Computed values

[DFT-r2SCAN] Zn4AuAg (C2/m, #12): width of the hyperbolic region = 0.00 eV, average interband dielectric loss factor ε″ over the 800–2500 nm band = 25
[DFT-r2SCAN] SnRh2Sr2 (Fdd2, #43): width of the hyperbolic region = 0.00 eV, average interband dielectric loss factor ε″ over the 800–2500 nm band = 28
[DFT-r2SCAN] SnAu6Sb (I4/mmm, #139): width of the hyperbolic region = 0.00 eV, average interband dielectric loss factor ε″ over the 800–2500 nm band = 58
[DFT-r2SCAN] Ca5Ag4Zn (P4/mmm): width of the hyperbolic region = 0.00 eV, average interband dielectric loss factor ε″ over the 800–2500 nm band = 7.2
[DFT-r2SCAN] Ni3SrB (Imma, #74): width of the hyperbolic region = 0.00 eV, average interband dielectric loss factor ε″ over the 800–2500 nm band = 34
[DFT-r2SCAN] MgZr4C2Bi (P-6m2): width of the hyperbolic region = 0.00 eV, average interband dielectric loss factor ε″ over the 800–2500 nm band = 31
[DFT-r2SCAN] GaCu3Sr2 (Fmmm, #69): width of the hyperbolic region = 0.00 eV, average interband dielectric loss factor ε″ over the 800–2500 nm band = 35
[DFT-r2SCAN] Ga4Ag (Cmcm, #63): width of the hyperbolic region = 0.00 eV, average interband dielectric loss factor ε″ over the 800–2500 nm band = 58
[DFT-r2SCAN] Cu2Mg3 (R-3, #148): width of the hyperbolic region = 0.00 eV, average interband dielectric loss factor ε″ over the 800–2500 nm band = 67
[DFT-r2SCAN] InTi4Zr (Cmmm, #65): width of the hyperbolic region = 0.00 eV, average interband dielectric loss factor ε″ over the 800–2500 nm band = 42
[DFT-r2SCAN] Cu4BaAs3 (P4/mmm, #123): width of the hyperbolic region = 0.00 eV, average interband dielectric loss factor ε″ over the 800–2500 nm band = 19
[DFT-r2SCAN] Au4La2Ge3Sb (P-4m2, #115): width of the hyperbolic region = 0.00 eV, average interband dielectric loss factor ε″ over the 800–2500 nm band = 35